{"formula": "Ca2CuTeO6", "sg": "P21/c", "xc": "r2SCAN+U", "electrons per atom (filled shells, Cu 3d)": 9.2, "band centre from the valence band top (filled shells, Cu 3d) [eV]": -3.46, "electrons per atom (filled shells, Te 5s)": 0.7, "band centre from the valence band top (filled shells, Te 5s) [eV]": -9.39, "electrons per atom (filled shells, Te 5p)": 1.2, "band centre from the valence band top (filled shells, Te 5p) [eV]": -5.40}
{"formula": "Hf5Zn4Al", "sg": "P4/mmm", "xc": "DFT-r2SCAN", "formation energy [eV per atom]": -0.24}
{"formula": "Sc2Mn2GeSiC", "sg": "Cm, #8", "xc": "DFT-r2SCAN", "site moments (Ge) [μB]": -0.03, "site moments (Si) [μB]": 0.03}
{"formula": "Ba2La4Sb3O2", "sg": "I4/mmm, #139", "xc": "r2SCAN+rVV10", "mean interband ε2 from 800 to 2500 nm": 11}
{"formula": "Co3FeSe4", "sg": "Cm, #8", "xc": "DFT-r2SCAN", "plasma frequency [eV]": 0.37, "rms Fermi velocity [×10⁵ m/s]": 1.23, "resistivity times mean free path [×10⁻¹⁶ Ω m²]": 489, "lowest plasma frequency [eV]": 0.14, "highest plasma frequency [eV]": 0.45, "resistivity times mean free path along best axis [×10⁻¹⁶ Ω m²]": 337}
{"formula": "MgNbB4", "sg": "Immm", "xc": "DFT-r2SCAN", "formation energy [eV per atom]": -0.51}
{"formula": "CaZrBi", "sg": "P4/nmm, #129", "xc": "r2SCAN+rVV10", "unscreened plasma energy of free electrons [eV]": 2.59, "least unscreened plasma energy over polarisations [eV]": 0.46, "lowest plasmon [eV]": 14.31, "interband onset [eV]": 0.50, "sunlight absorbed by an opaque piece [%]": 57, "daylight through a 10 nm film [%]": 40}
{"formula": "SrCo2Sn8", "sg": "Cccm, #66", "xc": "DFT-r2SCAN", "field gradient Vzz (Sr) [×10²¹ V/m²]": 3.49, "field gradient's asymmetry (Sr)": 0.18, "quadrupole coupling size (Sr) [MHz]": 25.8, "highest NQR line (Sr) [MHz]": 4.28, "field gradient Vzz (Co) [×10²¹ V/m²]": 1.92, "field gradient's asymmetry (Co)": 0.29}